Calculated properties

With r2SCAN on HSE06 geometries, we obtain for Cl on C's site next to a vacancy of Si in 4H-SiC (P63mc) (4H polytype, charge 0, spin 1/2, on the hexagonal site of C and the quasi-cubic site of Si, about C1 symmetry, nucleus: C with 3 Si at 1.79 to 1.80 Å, 3.37 Å from the atom with the most spin) a spin-up minus spin-down electron count in the atom's Voronoi cell of 0.151 electrons. Calculations on the step along [001] on the (110) surface of NiAl (Pm-3m) (unreconstructed, one layer high, from the vicinal (320) surface with terraces 10.1 Å wide, second lowest-energy edge termination in PBEsol at midway chemical potentials, whose least coordinated atom is Ni with 8 neighbours, with 0.5 fewer Al atoms per period than the crystal and its terraces would have) with LDA on rescaled PBEsol geometries (remark: such dipoles came out smaller than the few measured ones) yield a step-induced dipole moment μ per edge repeat (μ > 0 lowers the work function) of 0.076 D. With DFT-HSE06, we obtain for Sr-doped polar orthorhombic ZrO$_2$ (Pca2₁) with Sr on 3.12% of cation sites and charge-compensating vacancies on 1.56% of O sites (stress-free, one quasi-random Zr31SrO63 cell) (remark: not checked against measurements) a Hill average of the bulk modulus, K$_H$ of 199 GPa and a G$_H$ of 101 GPa. Calculations on a mercury dopant on a silicon site (Hg$_{Si}$) in zincblende Si$_{0.5}$Ge$_{0.5}$ (an ordered alloy, net spin 2 μB at charge 0 and 1 μB at charge -1) with r2SCAN + one-dimensional multiphonon theory with HSE06 coupling (remark: the spin is unsure; the carrier changes its orbital on the way; from an extrapolated curve; other routes probably dominate; such values missed their lab check badly, and real capture can be far faster) yield a hole-capture cross section of the -1 charge state at 300 K, direct multiphonon process of 7.3e-17 cm². Calculations on an iron dopant on a barium site (Fe$_{Ba}$) in rhombohedral BaTiO$_3$ (R3m, No. 160) with DD-RSH-CAM (remark: less sure for a partly filled d or f shell; the carriers may be the host's own; a charge may not be stable; this method missed its lab check) yield a transition level (-2/0) above E$_v$ of 3.86 eV and a transition level (-2/0) below E$_c$ of 1.44 eV. With ωB97M-V//ωB97X-D3(BJ), we obtain for the gas-phase dissociative ionization e⁻ + Ta(NMe2) → Ta⁺ + NMe2 + 2 e⁻ (remark: not checked against measurements; an atom's spin-orbit lowering may be too small) a thermodynamic energy threshold E$_{thr}$ at 0 K of 11.12 eV. With PBE0-D3(BJ)//ωB97X-D3(BJ), we obtain for the gas-phase silylation Ta((CH3)3CN)(N(CH3)2)3 + SiH4 → Ta((CH3)3CN)(N(CH3)2)2(SiH3) + HN(CH3)2 (remark: not checked against measurements) a H(TS) − H(separated reactants) at 298 K on the singlet (S = 0) surface of 100.1 kJ mol⁻¹. With DD-r2SCAN, we obtain for Ir on Al's site in α-Al2O3 (R-3c) (net spin 1 μB at charge -1 and 2 μB at charge -2) (remark: one charge is never the lowest (negative U); the spin is unsure; such values missed their lab check) a luminescence band width at 0 K for capture of a hole by the defect with charge -2 of 0.69 eV. With rev-vdW-DF2, we obtain for adsorbed CH$_2$CCCHCHCHCO on Rh(211) a d(C_ads–Rh_surf), shortest of 2.02 Å, a d(O_ads–Rh_surf), shortest of 2.08 Å, a maximum C–C bond distance in the adsorbate of 1.48 Å and a C–O bond length in the adsorbate of 1.28 Å. Calculations on bond cleavage in CH$_3$C(C)CH$_3$* yielding CH$_3$C(C)CH$_2$* and H* on the Mo/N-terminated (001) facet of β-phase Mo$_2$N with rev-vdW-DF2 yield a d$_{TS}$(C-H), breaking bond of 1.48 Å, a rigid-slab imaginary frequency at the first-order saddle point, given as a positive number of 847 cm⁻¹, a net QTAIM charge on the adsorbate in the transition state of -1.11 e and a change in forward activation energy on including zero-point energy of -0.12 eV. With r2SCAN + T-matrix and Boltzmann transport, we obtain for a vacancy on Be's site in bromellite (BeO) (charge -2, no free-carrier scattering, 1e20 defects/cm³) (remark: this method missed its lab check on dopants that give free carriers; the defect's scattering is probably a little low; a lower structure may have been missed; this charge state may not be the stable one) a mean phonon-defect scattering rate τ⁻¹ at a frequency of 3 THz of 0.92 ns⁻¹, a mean phonon-defect scattering rate τ⁻¹ at a frequency of 4 THz of 3.1 ns⁻¹, a mean phonon-defect scattering rate τ⁻¹ at a frequency of 6 THz of 19 ns⁻¹, a mean phonon-defect scattering rate τ⁻¹ at a frequency of 8 THz of 85 ns⁻¹, a mean phonon-defect scattering rate τ⁻¹ at a frequency of 12 THz of 120 ns⁻¹ and a mean phonon-defect scattering rate τ⁻¹ at a frequency of 16 THz of 140 ns⁻¹. With harmonic transition-state theory on r2SCAN+rVV10//rev-vdW-DF2, we obtain for dissociation of adsorbed AlH$_3$F into AlH$_3$* and F* on Al-terminated RuAl(100) (remark: the same calculation in rev-vdW-DF2 missed its lab check on barriers) a lg(k$_{fwd}$/s⁻¹) at 200 °C of 2.6, a lg(k$_{fwd}$/s⁻¹) at 300 °C of 4.5, a lg(k$_{fwd}$/s⁻¹) at 400 °C of 5.9 and a log10 of the reverse rate constant in s⁻¹ at 300 °C, per site at unit coverages of 9.5. With HSE06 on r2SCAN+rVV10 geometries, we obtain for a free-standing Hf$_{0.5}$Zr$_{0.5}$O$_2$ slab (parent phase: monoclinic P21/c, orientation: (010), cation layers: 2) (Hf and Zr in alternate planes, bare) (remark: this method missed its lab check; it may have no barrier to the lower form; only metastable; the k-mesh can miss a band edge) an ionisation potential from the bulk valence band maximum at the higher-vacuum-level face of 8.45 eV and an ionisation energy I from bulk E$_v$ at the face with lower E$_{vac}$ of 8.22 eV. With rev-vdW-DF2, we obtain for the reaction SiFN(CH3)2* → N(CH3)2* + SiF* on Si-terminated C49-TiSi2(021) (axes a < c < b) (remark: not checked against measurements) a ΔE of reaction with adsorbates at infinite separation of -0.41 eV. With ωB97M-V/C-PCM//B3LYP-D4 with no outer waters and a literature proton hydration energy, we obtain for the aqueous half-reaction [Ir(NH3)2(H2O)4]⁴⁺ + e⁻ ⇌ [Ir(NH3)2(H2O)4]³⁺ (remark: the same calculation in ωB97M-V/SMD missed its lab check) a standard potential E° vs. SHE of 4.02 V. With DFT-r2SCAN, we obtain for a HfO$_2$/SiO$_2$/Si(001) stack (interface 3, the second interface of SiO2 with HfO2) (remark: one small model of the interface; the same calculation in HSE06 missed its lab check) a valence-band-edge difference, amorphous SiO$_2$ minus amorphous HfO$_2$ of -0.55 eV and a conduction-band discontinuity ΔE$_c$, amorphous HfO$_2$ minus amorphous SiO$_2$ of -1.37 eV. With B2GP-PLYP-D3(BJ)//ωB97X-D3(BJ), we obtain for the gas-phase dissociative ionization e⁻ + EtOH → CH2CH2OH + H⁺ + 2 e⁻ (parent molecule: ethanol) (remark: this method's mean absolute error is over its lab check's limit) a thermodynamic energy threshold E$_{thr}$ at 0 K of 17.81 eV. With DFT (LDA), we obtain for polar orthorhombic HfO$_2$ (space group Pca2₁) ((001) film at +3% biaxial strain, uniform polarization reversal with oxygen crossing the cation planes, through Pbcm) (remark: the same calculation in r2SCAN+rVV10 missed its lab check; real films switch at far lower fields) an intrinsic E$_c$ from the steepest slope of the path (forward) of 15.9 MV/cm and an intrinsic E$_c$ from the steepest slope of the path (backward) of 15.9 MV/cm. Calculations on a Si₂Ge≡Si• centre near the HfO$_2$/SiO$_2$/Si$_{0.75}$Ge$_{0.25}$(001) interface, Si$_{0.75}$Ge$_{0.25}$ pseudomorphically strained to Si (0.5 Å into the Si0.75Ge0.25 from interface 1, the upper (001) face of Si0.75Ge0.25 against SiO2) with DFT-r2SCAN (remark: one site in one model; one charge is only metastable; the same calculation in HSE06 failed its lab check on Si and SiC) yield an ε(+1/0) − E$_{VBM}$, Si$_{0.75}$Ge$_{0.25}$ of -0.27 eV. With r2SCAN + SOC + Boltzmann transport with a constant mean free path, we obtain for HgTaS$_2$ (R$\bar{3}$m, No. 166) (r2SCAN structure) (remark: the same calculation in r2SCAN missed its lab check; without dispersion, so weakly bound layers or chains may lie too far apart; the lattice has imaginary phonons at 295 K in one or more functionals; so anisotropic that a polycrystal's value can lie far from the mean) a weak-field ordinary Hall coefficient at 295 K with the magnetic field along the a axis of -2.47 ×10⁻¹⁰ m³/C, a 295 K low-field ordinary Hall coefficient (B along c, electrons negative, holes positive) of -3.31 ×10⁻¹⁰ m³/C and a direction-averaged ordinary low-field Hall coefficient R$_H$ at 295 K (negative for electrons) of -2.75 ×10⁻¹⁰ m³/C. Calculations on an O vacancy binding two H atoms in amorphous In-Ga-Zn-O (In:Ga:Zn = 3:1:2) (mean over sites) with DD-PBE0 (remark: a learned potential made the glass; not checked against measurements; in r2SCAN it would probably ionise first at some sites; a larger cell would probably lower r2SCAN's barrier at most sites) yield a lowest activation energy E$_a$ for forming H$_2$ from two metal–hydrogen bonds in one step (charge 0) of 1.16 eV. Calculations on the loss of Cl⁻ from TaClBr$_4$ on gas-phase electron attachment to leave neutral TaBr$_4$ with r2SCAN-D4//ωB97X-D3(BJ) (remark: not checked against measurements) yield a thermodynamic energy threshold E$_{thr}$ at 0 K of 0.10 eV. Calculations on tetragonal (P42/nmc) Hf0.5Zr0.5O2 with Gd on 6.25% of the cation sites and compensating vacancies on 1.56% of the O sites (clamped to the polar phase's (111) plane at +3% biaxial strain, in its own lowest orientation, one quasi-random Hf15Zr15Gd2O63 cell) with DFT-PBEsol (remark: not checked against measurements; the tetragonal cell is distorted, and is tetragonal only on average) yield a direction-averaged optical permittivity of 5.23. With a collision-limit estimate on PBE0-D3(BJ), we obtain for the gas-phase reaction W(NtBu)2Me2 → W(NtBu)2Me + Me (remark: not checked against measurements) a log10 of the upper-bound first-order rate constant (s⁻¹) in the high-pressure limit at 200 °C of -17.2, a log10 of the upper-bound first-order rate constant (s⁻¹) in the high-pressure limit at 300 °C of -10.9 and a log10 of the upper-bound first-order rate constant (s⁻¹) in the high-pressure limit at 400 °C of -6.6.